Simulation summary

α-quartz silica (#154), C_Si-Sn_Si, charge +1, spin 1/2, about C1 symmetry, nucleus: Si with 4 O at 1.61 to 1.62 Å, 3.44 Å from the atom with the most spin
functional: HSE
remark: the isotropic part lacks core polarization
²⁹Si isotropic hyperfine coupling constant: 1.82 MHz
silicon-29 dipolar hyperfine coupling constant (A∥ − A_iso)/2: -0.49 MHz

silicon, Ga_Si-Cᵢ, charge 0, spin 1/2, about C2v symmetry, nucleus: Si with 4 Si at 2.34 to 2.36 Å, 5.25 Å from the atom with the most spin, mean of 4 alike
functional: HSE
remark: the isotropic part lacks core polarization
²⁹Si isotropic hyperfine coupling constant: -12.1 MHz
silicon-29 dipolar hyperfine coupling constant (A∥ − A_iso)/2: -1.44 MHz

4H-silicon carbide, Cl_C-Hᵢ, 4H polytype, charge +1, spin 1/2, on the quasi-cubic site of C, about C1 symmetry, nucleus: Si with 4 C at 1.89 to 1.90 Å and 1 Si at 2.61 Å, 2.61 Å from the atom with the most spin
functional: r2SCAN on HSE06 geometries
remark: the isotropic part lacks core polarization
²⁹Si isotropic hyperfine coupling constant: -24.2 MHz
silicon-29 dipolar hyperfine coupling constant (A∥ − A_iso)/2: -2.18 MHz

alpha-alumina (#167), point defect Si_Al, charge 0, spin 1/2, about C3 symmetry, nucleus: Si with 3 O at 1.73 Å, part of the defect and with the most spin
functional: PBEsol on HSE06 geometries
remark: this charge is never the stable one; the isotropic part lacks core polarization
²⁹Si isotropic hyperfine coupling constant: -2404 MHz
silicon-29 dipolar hyperfine coupling constant (A∥ − A_iso)/2: -36.0 MHz